First-principles data

We ran r2SCAN meta-GGA on B at the coincidence heterointerface of Cu(111) on Si-terminated 3C-SiC(111) (one solute atom per 0.72 nm², with SiC strained -1.4% and -1.4% to fit a 13:9 surface-cell match at 13.9° rotation) (remark: not checked against measurements; an idealized interface, with no sites tried inside the SiC) and found that its lowest segregation energy, referenced to an interstitial site in bulk Cu (negative values favour segregation) is -0.99 eV.
When adsorbed Ta cluster of size n = 5 on Pt(111) (lowest-energy geometry found, no chemical reaction with the support) is calculated with r²SCAN+rVV10 (remark: this method missed its lab check; rests on an intact structure that is metastable against reacting with the surface; the program warned about an electronic state), the energy gain per atom on clustering of isolated adatoms (positive if clustering is favourable) is -0.48 eV, the detachment energy of one atom to an isolated adatom is -0.36 eV, the energy per atom relative to the bulk metal is 0.47 eV, the mean adsorption energy per atom relative to free atoms (positive = exothermic) is 7.83 eV and the ΔE of fission into supported clusters of size 3 and 2 is 0.17 eV.
When a Ga atom (bonded to 4 O at 1.82 to 1.90 Å) in In-Ga-Zn oxide (amorphous, 2:3:1 metal atomic ratio) (defect-free, melt-quenched sample 5) is calculated with HSE06 on r²SCAN geometries (remark: such values missed their lab check; a learned potential made the glass), the ⁷¹Ga quadrupolar coupling constant C_Q is 16.1 MHz.
We ran ωB97M-V//ωB97X-D3(BJ) on the reactant complex of the gas-phase abstraction Pt(acac)2 + O → Pt(CH3C(O)CHC(CH2)O)(acac) + OH (triplet; acac: acetylacetonate) (remark: not checked against measurements) and found that its H_rel (298 K, separated reactants as zero) is -21.6 kJ/mol.
We ran TASK on Al_Ga near the a-Al2O3/a-InGa3Zn2O8 interface (1.1 Å deep in the a-InGa3Zn2O8 layer measured from interface 1, bonded to 4 O) (remark: one site in one model; shallow levels aren't counted; includes a wider rearrangement of the stack) and found that its thermodynamically stable charge state for all Fermi levels in the gap of amorphous InGa3Zn2O8 is 0.00 e.
We ran PBEsol on r²SCAN geometries on Au diffusion by exchange with a vacancy in trigonal Al3 Ni2 (No. 164) (substituting for Al, as a complex with a vacant Al site) (remark: the same calculation in r2SCAN missed its lab check) and found that its extrinsic diffusion activation energy (fixed vacancy concentration) is 0.82 eV.
We ran LAK ΔSCF on r²SCAN geometries on an In atom (with a share of the trapped electrons; neighbours O at 2.13, 2.19, 2.21, 2.28 and 2.41 Å; nearest metal Ga at 2.63 Å; 1.92 Å from the defect) at an O vacancy (charge 0; the missing O was bonded to 1 In and 2 Ga; nearest metals Ga at 1.5 Å, In at 1.9 Å, Ga at 2.2 Å, Ga at 3.4 Å and Ga at 3.5 Å) in In-Ga-Zn oxide (amorphous, 3:2:1 metal atomic ratio) (remark: not checked against measurements; a learned potential made the glass) and found that its In 3d binding energy relative to the average for indium in the defect-free film is -0.61 eV.
When GaMe3 adsorbed on bare WC(0001), ending in W (adsorbed as the whole molecule, 1.14 per square nanometre) is calculated with r²SCAN+rVV10 in VASP (remark: this method missed its lab check; at best metastable, as a reacted form is lower in r2SCAN+rVV10), the ΔE_ads (negative means binding) is -2.18 eV.
We ran RPBE on r²SCAN geometries on interstitial Ir diffusion in tetragonal C1 N1 Ti2 (No. 141) (ordered phase of the alloy) (remark: not checked against measurements) and found that its activation energy for migration in the [100] direction is 0.67 eV, its barrier to long-range 3D migration is 1.09 eV and its highest saddle-point energy along the Ir diffusion path relative to bulk Ir is 9.70 eV.
When a substitutional Fe impurity at the Si site in 3C-silicon carbide (No. 216) (3C polytype, charge 0, spin 2, about C3v symmetry, nucleus: C with 4 Si at 1.88 to 1.89 Å, 4.75 Å from the atom with the most spin, mean of 3 alike) is calculated with HSE06 hybrid DFT (remark: may be spin-contaminated), the carbon-13 contact hyperfine coupling is 1.14 MHz, the b(¹³C) (where A∥ = a + 2b) is 0.18 MHz and the net unpaired spin inside the atomic Voronoi polyhedron is 0.001 electrons.
When polar o-Hf0.5Zr0.5O2 with 6.25% of the cations replaced by Lu and 1.56% of the O sites left vacant as compensation ((001) film, εxx = εyy = 0%, single SQS cell (Hf15Zr15Lu2O63), lowest unconstrained switching pathway found, 32 f.u. switched) is calculated with HSE06 on r²SCAN+rVV10 geometries, the theoretical energy gap (at the transition state) is 5.2 eV.
We ran r2SCAN meta-GGA on wurtzite Al0.75Sc0.25N in which Ti replaces 8.33% of the cations and C replaces 8.33% of the anions (stress-free, one Al32Sc12Ti4C4N44 SQS, homogeneous ferroelectric reversal along the path through the layered-hexagonal nonpolar reference) (remark: not checked against measurements) and found that its activation barrier for ferroelectric switching is 101.2 meV per formula unit, its E_reversed − E_initial (dopants fixed in place) is 29.9 meV per formula unit and its spontaneous polarization Ps (half the switched charge along c) is 110.1 μC/cm².
When an individual Pd atom on the (10-10) surface of Ru is calculated with r²SCAN+rVV10 (remark: this method missed its lab check on metal adatoms; the slab's magnetism may be an artefact), the adatom binding energy relative to the free atom (negative = bound) is -4.666 eV.
When an ordered monolayer of the phosphonic acid C6H6F9O3P (R-PO(OH)2 → RPO3H* + ½ H2, R = 1H,1H,2H,2H-perfluorohexyl) on bare Co(0001) substrate (molecular coverage 3.81 nm⁻², 2 per periodic cell) is calculated with optB88-vdW on rev-vdW-DF2 geometries (remark: not checked against measurements; noisy by about 0.05 eV), the work function of the surface without the monolayer is 5.23 eV.
We ran r²SCAN+rVV10//rev-vdW-DF2 on IrCl3* scission to IrCl2* + Cl* on Si-terminated IrSi (011) (axis convention b < a < c) precovered by 19.1 Ir nm⁻² (simulation cell of 1.57 nm² in the surface plane) (remark: the same calculation in rev-vdW-DF2 missed its lab check on clean surfaces' barriers; the surface itself rearranges; an adsorbed state may be short-lived; it may split as it lands) and found that its forward activation barrier from the adsorbed reactant is 0.03 eV.
We ran DD-PBE0 on hydrogen interstitial (H_i) in a-In-Ga-Mg-O with In:Ga:Mg = 1:1:1 (EF at CBM, ½H2 as reference state, 154-atom structure no. 6) (remark: a learned potential made the glass; not checked against measurements; includes a lasting rearrangement of the glass) and found that its E_form at the most stable site (OH beside 2 trapped e⁻, q = -1) is -1.27 eV.
We ran r2SCAN meta-GGA on an O atom (bonded to 4 In; 3.98 Å from the defect) at interstitial H (charge +1; as a hydroxyl; nearest metals In at 2.3 Å, In at 2.5 Å, In at 2.8 Å, In at 2.8 Å and In at 2.8 Å) in amorphous In-Ga oxide (In:Ga = 2:1) (remark: such values missed their lab check; a learned potential made the glass) and found that its electric quadrupole coupling constant C_Q of the O-17 nucleus is 1.21 MHz and its EFG asymmetry parameter η is 0.41.
We ran r2SCAN meta-GGA on an O atom (bonded to 2 Ga and 1 Zn; 2.75 Å from the defect) at an O vacancy holding one H (charge -1; as H on metal; the missing O was bonded to 1 Ga and 3 Zn; nearest metals Zn at 1.5 Å, Ga at 1.7 Å, Zn at 2.0 Å, Zn at 2.3 Å and Ga at 3.4 Å) in In-Ga-Zn oxide (amorphous, 1:3:6 metal atomic ratio) (remark: such values missed their lab check; a learned potential made the glass; metals trap two of the electrons, and in HSE06 such forms are almost never as stable as charge +1) and found that its electric quadrupole coupling constant C_Q of the O-17 nucleus is 5.78 MHz and its EFG asymmetry parameter η is 0.29.
When gaseous SeHBr (name: bromohydridoselenium) is calculated with binary-encounter-Bethe (BEB) theory on Hartree-Fock orbitals with an ωB97M-V threshold (remark: this method missed its lab check), the peak electron-impact TICS is 8.61 Å².
We ran ωB97M-V/C-PCM//B3LYP-D4 on the aqueous cleavage of the Ge-Si bond of Ge(SiH3)2(OH)-SiH3 (a cluster model of SiGe) by OH⁻ with N(CH3)4⁺ (3 further explicit waters, etchant at 1 mol/L, its parts already together, associative path) (remark: this method missed its lab check; no saddle was found, so a constrained structure stands in for it) and found that its Gibbs free energy change ΔG on going from the separated reactants to the second TS (Ge–Si scission) at 25 °C is 72.5 kJ/mol.
When the reaction Cu(dmap)2* → Cu(dmap)* + dmap* on Al-terminated θ-CuAl2(001) (dmap: 1-dimethylamino-2-propoxide) is calculated with rev-vdW-DF2 (remark: this method missed its lab check; a bond is so stretched that an adsorbate may be little more than its pieces), the forward activation barrier from the adsorbed reactant is 0.18 eV.
When the gas-phase abstraction Si(CH3)3(N(CH3)2) + Br → Si(CH2)(CH3)2(N(CH3)2) + HBr is calculated with r²SCAN-D4//ωB97X-D3(BJ), the enthalpy of reaction at 298 K is 38.3 kJ/mol.
When the reaction Ga* + 3 F* + 2 HCOOH(g) → GaF(HCOO)2(g) + 2 HF(g) at the added Ga atom (originally bonded to 6 F) on GaF3(01-12) with one added GaF3 unit (2.01 nm² cell) is calculated with r²SCAN+rVV10 (remark: this method missed its lab check on which materials etch), the ΔE_rxn per atom removed (overall reaction) is 2.39 eV.
When Ga on Hf's site next to Ta on Hf's site in HfZrO4 (Pc) (an ordered alloy, in its lowest form at each charge) is calculated with HSE06 hybrid DFT (remark: the supercell may bias an open shell's anisotropy; not checked against measurements), the (0/-1) charge transition level above the VBM at -1.5% hydrostatic volume change is 5.006 eV, the (0/-1) charge transition level above the VBM at +1.5% hydrostatic volume change is 4.905 eV, the ε(0/-1) − E_VBM at -2% biaxial (001) strain is 4.999 eV, the (0/-1) charge transition level above the VBM at -1% strain under uniaxial stress along [100] is 4.923 eV and the (0/-1) charge transition level above the VBM at +1% strain under uniaxial stress along [100] is 4.980 eV.